According to r²SCAN, ScZnGa6 (space group Cmmm) has a Bader volume averaged over Sc sites of 11.6 Å3, a Bader volume averaged over Zn sites of 16.2 Å3 and a Bader volume averaged over Ga sites of 18.7 Å3.
At the r²SCAN+U level, NiCr3(OH)6Cl2 (space group R-3m, rhombohedral) shows a Bader volume averaged over Ni sites of 9.3 Å3, a Bader volume averaged over Cr sites of 11.6 Å3, a Bader volume averaged over O sites of 14.4 Å3, a Bader volume averaged over H sites of 2.1 Å3 and a Bader volume averaged over Cl sites of 29.7 Å3.
At the r²SCAN level, HfTaNb2 (space group P4/mmm, tetragonal) shows a cell volume per atom of 19 A^3/atom.
According to r²SCAN+rVV10, gallium(I) tetrachloroaluminate (GaAlCl4) (space group Pnna, orthorhombic) has a ΔE_hull of 30 meV atom⁻¹, an energy of cohesion of 3.53 eV per atom and a ρ_calc of 2.52 g/cm³.
At the r²SCAN level, AgScSe2 (space group P-421m) shows a shear modulus G of 29.7 GPa, a Young's modulus of elasticity of 77.5 GPa, a Poisson's ratio ν of 0.30, a ρ_calc of 5.88 g/cm³, a bulk modulus −V(∂P/∂V) of 65.5 GPa and a universal elastic anisotropy index of 0.30. In experiments on AgScSe2 (orthorhombic, AgErSe2 type, P212121), the density is 5.33 g/cm³ (X-ray density).
According to r²SCAN+rVV10, C10H10Cu3N4O12 (space group P2_1/c, monoclinic) has a distance between the nearest copper and nitrogen atoms of 1.95 Å.
At the r²SCAN level, NaTiO(PO4) (space group Pna21) shows a ΔE_hull of 18 meV atom⁻¹, an energy of cohesion of 5.71 eV per atom and a ρ_calc of 2.89 g/cm³.
At the r²SCAN+U shifted to the HSE06 gap level, Cs2NiAtO6 (space group C2/m, monoclinic) shows an optical absorption edge at 1 μm⁻¹ (direct transitions only) of 3.20 eV, a calculated absorption onset relative to the band gap of 0.44 eV, an optical absorption edge at 10 μm⁻¹ (direct transitions only) of 3.64 eV, an α_dir(589 nm) of 0.00 per μm and a theoretical maximum power conversion efficiency of a 0.5 μm thick solar cell from direct absorption of 3.0 %.
According to r²SCAN, HfZr2TiN (space group P4/mmm, tetragonal) has an imaginary part of the interband dielectric function at 0.5 eV of 55, an imaginary part of the interband dielectric function at 0.75 eV of 55, an imaginary part of the interband dielectric function at 1 eV of 38, an imaginary part of the interband dielectric function at 1.25 eV of 32, an imaginary part of the interband dielectric function at 1.5 eV of 24 and an imaginary part of the interband dielectric function at 2 eV of 16.
According to r²SCAN, MnGa12 (space group Im-3m) has a ΔH_f of 0.0 eV per atom.
At the r²SCAN+rVV10 level, KCuTcCl6 (space group P-31c, trigonal) shows an electron effective mass in the ab plane of 4.7 m₀.
At the r²SCAN level, Zn4Al (space group I4/m, tetragonal) shows a bare Drude plasma energy of 11.30 eV, a smallest principal value of unscreened ħω_p of 11.09 eV, a lowest bulk plasmon energy of 13.27 eV, a plasmonic figure of merit −ε′/ε″ at 633 nm of 7.1, a total solar absorptance of an opaque surface of 9 % and a T_vis of a 10 nm film of 26 %.